Within BEEF-vdW on rev-vdW-DF2 geometries, an ordered monolayer of the sulfonic acid C12H26O3S (R-SO3H → RSO3* + H*, R = dodecyl, H* on a surface anion) on bare tetragonal SrTiO3(001), TiO2-ended (2.2 molecules per nm², 2 per cell) (remark: not checked against measurements) is found to have an average reaction energy per adsorbate (uncoated surface and gas as reference, negative = favourable) of -3.05 eV.
An ordered monolayer of the phosphonic acid C11H23O3P (R-PO(OH)2 → RPO3H* + H*, R = undec-10-enyl, H* on a surface anion) on adsorbate-free wurtzite-structure ZnO(101̄0) (coverage 2.98 molecules nm⁻², 1 per surface cell) was studied in rev-vdW-DF2 (remark: not checked against measurements), where its average reaction energy per adsorbate (uncoated surface and gas as reference, negative = favourable) equals -3.95 eV and its SAM formation energy per area vs the unfunctionalized surface and gas-phase precursor (favorable when negative) equals -11.8 eV/nm².
Within rev-vdW-DF2, an ordered monolayer of the thiol C18H38S (R-SH → RS* + ½ H2, R = octadecyl) on clean Al(111) (coverage 4.15 molecules nm⁻², 2 per surface cell) (remark: not checked against measurements; a thicker slab binds a little more weakly) is found to have an average reaction energy per adsorbate (uncoated surface and gas as reference, negative = favourable) of -2.61 eV and a SAM formation energy per area vs the unfunctionalized surface and gas-phase precursor (favorable when negative) of -10.8 eV/nm².
Within optB88-vdW on rev-vdW-DF2 geometries, an ordered monolayer of the carboxylic acid C5H10O2 (R-COOH → RCOO* + H*, R = butyl, H* on a surface anion) on clean α-Al₂O₃(11̄02) surface (coverage 2.74 molecules nm⁻², 2 per surface cell) (remark: not checked against measurements) is found to have an average reaction energy per adsorbate (uncoated surface and gas as reference, negative = favourable) of -3.46 eV.
Within rev-vdW-DF2, an ordered monolayer of the carboxylic acid C7H6O2 (R-COOH → RCOO* + H*, R = phenyl, H* on a surface anion) on bare GaN(10-10) (3.04 molecules per nm², 1 per cell) (remark: not checked against measurements) is found to have an average reaction energy per adsorbate (uncoated surface and gas as reference, negative = favourable) of -3.70 eV and a SAM formation energy per area vs the unfunctionalized surface and gas-phase precursor (favorable when negative) of -11.3 eV/nm².
An ordered monolayer of the carboxylic acid C7H5F9O2 (R-COOH → RCOO* + ½ H2, R = 1H,1H,2H,2H-perfluorohexyl) on clean Ta(110) (coverage 2.61 molecules nm⁻², 1 per surface cell) was studied in optB88-vdW on rev-vdW-DF2 geometries (remark: not checked against measurements; a carboxylate has bent over, and binds through its carbon too), where its average reaction energy per adsorbate (uncoated surface and gas as reference, negative = favourable) equals -4.10 eV.
An ordered monolayer of the alcohol C10H5F17O (R-OH → RO* + H*, R = 1H,1H,2H,2H-perfluorodecyl, H* on a surface anion) on pristine (110) surface of rutile TiO₂ (coverage 2.61 molecules nm⁻², 1 per surface cell) was studied in r2SCAN+rVV10 on rev-vdW-DF2 geometries (remark: not checked against measurements; sensitive to the slab's thickness), where its average reaction energy per adsorbate (uncoated surface and gas as reference, negative = favourable) equals -2.07 eV.
An ordered monolayer of the carboxylic acid C13H23F3O2 (R-COOH → RCOO* + ½ H2, R = 12,12,12-trifluorododecyl) on clean RuAl(110) surface (coverage 3.19 molecules nm⁻², 2 per surface cell) was studied in rev-vdW-DF2 (remark: not checked against measurements; r2SCAN+rVV10's magnetism here may be an artefact), where its average reaction energy per adsorbate (uncoated surface and gas as reference, negative = favourable) equals -2.23 eV, its SAM formation energy per area vs the unfunctionalized surface and gas-phase precursor (favorable when negative) equals -7.1 eV/nm² and its work function of the bare surface equals 4.95 eV.
Within rev-vdW-DF2, an ordered monolayer of the thiol C6H6S (R-SH → RS* + H*, R = phenyl, H* on a surface anion) on clean RuO₂(110) surface (coverage 5.1 molecules nm⁻², 2 per surface cell) (remark: not checked against measurements; r2SCAN+rVV10's magnetism here may be an artefact; without spin, though the layer may be magnetic) is found to have an average reaction energy per adsorbate (uncoated surface and gas as reference, negative = favourable) of -1.95 eV and a SAM formation energy per area vs the unfunctionalized surface and gas-phase precursor (favorable when negative) of -9.9 eV/nm².
Within BEEF-vdW on rev-vdW-DF2 geometries, an ordered monolayer of the amine C8H19N (R-NH2 → RNH2*, R = octyl) on pristine (110) surface of rutile SnO₂ (coverage 3.11 molecules nm⁻², 2 per surface cell) (remark: not checked against measurements; sensitive to the slab's thickness) is found to have an average reaction energy per adsorbate (uncoated surface and gas as reference, negative = favourable) of -1.81 eV.
Within optB88-vdW on rev-vdW-DF2 geometries, an ordered monolayer of the carboxylic acid C5H10O2 (R-COOH → RCOO* + ½ H2, R = butyl) on bare Ti(0001) (3.85 molecules per nm², 2 per cell) (remark: not checked against measurements; r2SCAN+rVV10's magnetism here may be an artefact; a carboxylate has bent over, and binds through its carbon too; without spin, though the layer may be magnetic) is found to have an average reaction energy per adsorbate (uncoated surface and gas as reference, negative = favourable) of -5.41 eV.
An ordered monolayer of the thiol C11H22S (R-SH → RS* + ½ H2, R = undec-10-enyl) on bare Ni(111) (5.5 molecules per nm², 2 per cell) was studied in rev-vdW-DF2 (remark: not checked against measurements), where its average reaction energy per adsorbate (uncoated surface and gas as reference, negative = favourable) equals -2.50 eV, its SAM formation energy per area vs the unfunctionalized surface and gas-phase precursor (favorable when negative) equals -13.7 eV/nm² and its work function of the bare surface equals 5.37 eV.
An ordered monolayer of the carboxylic acid C7H5F9O2 (R-COOH → RCOO* + ½ H2, R = 1H,1H,2H,2H-perfluorohexyl) on bare Cu(100) (3.16 molecules per nm², 1 per cell) was studied in BEEF-vdW on rev-vdW-DF2 geometries (remark: not checked against measurements), where its average reaction energy per adsorbate (uncoated surface and gas as reference, negative = favourable) equals -1.06 eV and its work function of the bare surface equals 4.73 eV.
An ordered monolayer of the sulfonic acid C4H10O3S (R-SO3H → RSO3* + ½ H2, R = butyl) on clean TiN(100) surface (coverage 3.2 molecules nm⁻², 2 per surface cell) was studied in rev-vdW-DF2 (remark: not checked against measurements), where its average reaction energy per adsorbate (uncoated surface and gas as reference, negative = favourable) equals -2.95 eV, its SAM formation energy per area vs the unfunctionalized surface and gas-phase precursor (favorable when negative) equals -9.5 eV/nm² and its work function of the bare surface equals 3.19 eV.
Within optB88-vdW on rev-vdW-DF2 geometries, an ordered monolayer of the phosphonic acid C11H26NO3P (R-PO(OH)2 → RPO3H* + ½ H2, R = 11-aminoundecyl) on clean Pt(111) (coverage 5 molecules nm⁻², 1 per surface cell) (remark: not checked against measurements; includes a rearrangement of the surface) is found to have an average reaction energy per adsorbate (uncoated surface and gas as reference, negative = favourable) of -2.28 eV.
An ordered monolayer of the thiol C11H24OS (R-SH → RS* + ½ H2, R = 11-hydroxyundecyl) on clean Au(111) (coverage 5.49 molecules nm⁻², 2 per surface cell) was studied in optB88-vdW on rev-vdW-DF2 geometries (remark: not checked against measurements; without the metal adatoms that real thiolates bind; without the herringbone reconstruction), where its average reaction energy per adsorbate (uncoated surface and gas as reference, negative = favourable) equals -1.77 eV.
An ordered monolayer of the silanetriol C6H3F5O3Si (O-H* + R-Si(OH)3 → O-Si(OH)2R* + H2O, R = pentafluorophenyl) on silanol-terminated alpha-quartz SiO₂(0001) (9.7 OH nm⁻², all geminal) (coverage 3.25 molecules nm⁻², 2 per surface cell) was studied in BEEF-vdW on rev-vdW-DF2 geometries (remark: not checked against measurements; the silanes aren't cross-linked; includes a rearrangement of the surface), where its average reaction energy per adsorbate (uncoated surface and gas as reference, negative = favourable) equals -0.34 eV.
An ordered monolayer of the phosphonic acid C8H19O3P (R-PO(OH)2 → RPO3H* + H*, R = octyl, H* on a surface anion) on pristine (110) surface of rutile GeO₂ (coverage 3.74 molecules nm⁻², 2 per surface cell) was studied in optB88-vdW on rev-vdW-DF2 geometries (remark: not checked against measurements; sensitive to the slab's thickness; a proton has passed between the heads, so the equation gives their average form), where its average reaction energy per adsorbate (uncoated surface and gas as reference, negative = favourable) equals -3.47 eV.
Within rev-vdW-DF2, an ordered monolayer of the phosphonic acid C12H27O3P (R-PO(OH)2 → RPO3* + H2, R = dodecyl) on clean NiAl(110) surface (coverage 3.46 molecules nm⁻², 2 per surface cell) (remark: not checked against measurements; the molecules pull a cation off the surface, and may etch it) is found to have an average reaction energy per adsorbate (uncoated surface and gas as reference, negative = favourable) of -3.76 eV and a SAM formation energy per area vs the unfunctionalized surface and gas-phase precursor (favorable when negative) of -13.0 eV/nm².
Within r2SCAN+rVV10 on rev-vdW-DF2 geometries, an ordered monolayer of the aminosilane C22H49NSi (O-H* + R-SiMe2(NMe2) → O-SiMe2R* + HNMe2, R = octadecyl) on hydroxylated monoclinic HfO₂(1̄11) with 2.3 terminal and 2.3 bridging OH per nm² (coverage 2.29 molecules nm⁻², 1 per surface cell) (remark: not checked against measurements) is found to have an average reaction energy per adsorbate (uncoated surface and gas as reference, negative = favourable) of -2.47 eV.
Within rev-vdW-DF2, an ordered monolayer of the carboxylic acid C9H18O2 (R-COOH → RCOO* + ½ H2, R = octyl) on bare Pd(111) (3.81 molecules per nm², 1 per cell) (remark: not checked against measurements; r2SCAN+rVV10's magnetism here may be an artefact) is found to have an average reaction energy per adsorbate (uncoated surface and gas as reference, negative = favourable) of -0.94 eV, a SAM formation energy per area vs the unfunctionalized surface and gas-phase precursor (favorable when negative) of -3.6 eV/nm² and a work function of the bare surface of 5.60 eV.
Within rev-vdW-DF2, an ordered monolayer of the sulfonic acid C10H5F17O3S (R-SO3H → RSO3* + ½ H2, R = 1H,1H,2H,2H-perfluorodecyl) on clean Ag(111) (coverage 3.47 molecules nm⁻², 1 per surface cell) (remark: not checked against measurements) is found to have an average reaction energy per adsorbate (uncoated surface and gas as reference, negative = favourable) of -1.54 eV, a SAM formation energy per area vs the unfunctionalized surface and gas-phase precursor (favorable when negative) of -5.3 eV/nm² and a work function of the bare surface of 4.81 eV.
Within r2SCAN+rVV10 on rev-vdW-DF2 geometries, an ordered monolayer of the phosphonic acid C18H39O3P (R-PO(OH)2 → RPO3H* + ½ H2, R = octadecyl) on clean θ-TaN(0001) slab terminated in Ta (coverage 3.84 molecules nm⁻², 2 per surface cell) (remark: not checked against measurements; the uncoated surface has a lower, rebuilt form; a head's P has sunk onto the metal, so it's no plain phosphonate; a packing that reacted further is lower, so the layer may not last; a proton has passed between the heads, so the equation gives their average form) is found to have an average reaction energy per adsorbate (uncoated surface and gas as reference, negative = favourable) of -4.87 eV.
Within optB88-vdW on rev-vdW-DF2 geometries, an ordered monolayer of the alkyne C8H6 (R-C≡CH → RCC* + ½ H2, R = phenyl) on clean Rh(111) (coverage 4.6 molecules nm⁻², 2 per surface cell) (remark: not checked against measurements) is found to have an average reaction energy per adsorbate (uncoated surface and gas as reference, negative = favourable) of -2.19 eV.